Formula  Case  Functional  Remark  net Ru GPC at 400 °C [atoms/nm²]
thermal ALD of Ru on Ru(0001) from Ru(Me-amd)2(CO)2, then (CH3)2NNH2  doses: 10 Pa for 2 s then 100 Pa for 10 s, with 5 s purges, Me-amd: N,N'-dimethylacetamidinate  a mean-field microkinetic model on r2SCAN+rVV10//rev-vdW-DF2 (worse than guessing on published processes)  this model missed its lab check; the model has no sink for the precursor's carbon, so any that stays limits growth; self-limited growth, with solid C favoured  0.38